We ran r2SCAN+rVV10 on the Wulff shape of wurtzite (P63mc) ZnO (with water at a chemical potential of -1.0 eV from a free molecule's energy at 0 K, built from the faces (0001), (10-10), (11-20)) (remark: not checked against measurements) and found that its percentage of surface area on (10-10) facets is 66 %, its percentage of surface area on (0001) facets is 28 % and its percentage of surface area on (11-20) facets is 6.0 %.